First-principles data

formula & space group & experiment & method & remark & total magnetic moment per atom [μB per atom] \\
\hline
shandite-type Ni$_3$Tl$_2$S$_2$ & - & - & DFT (r2SCAN) & the magnetic order is undecided & 0.06 \\
SrGePN$_3$ & R$\bar{3}$m & - & DFT (r2SCAN) & - & 0.00 \\
FePdPt & P4mm & - & DFT (r2SCAN) & the magnetic order is undecided & 1.29 \\
MoN$_2$ & P6$_3$/mmc & - & DFT (r2SCAN) & - & 0.00 \\
PdInF$_5$ & P2$_1$/c & - & DFT (r2SCAN) & - & 0.00 \\
TaFe$_3$ & I$\bar{4}$2d & - & DFT (r2SCAN) & - & 1.66 \\
Lu$_2$NiO$_4$ & P2$_1$ & - & r²SCAN+U & - & 0.00 \\
Y$_2$PtO$_5$ & Cc & - & DFT (r2SCAN) & - & 0.00 \\
Co$_3$B$_2$ & Cmmm & - & DFT (r2SCAN) & - & 0.74 \\
TlCd$_5$O(OH)$_6$F$_5$ & Pm & - & r²SCAN+rVV10 & - & 0.00 \\
Li$_2$Cr$_2$B$_4$O$_9$(OH)$_3$ & Pc & - & r²SCAN+U & - & 0.00 \\
Mn2C & Pnnm & - & r²SCAN+rVV10 & - & 1.74 \\
Ni$_2$ZrO$_4$ & Pc & - & r²SCAN+U & the magnetic order is undecided & 0.11 \\
Nb$_2$InSn & Pmm2 & - & DFT (r2SCAN) & - & 0.00 \\
FeNiSb & F$\bar{4}$3m & saturation moment per atom 0.787 μB (C1_b half-Heusler) & DFT (r2SCAN) & - & 0.00 \\
FeCrN$_2$ & I$\bar{4}$2d & - & DFT (r2SCAN) & - & 0.50 \\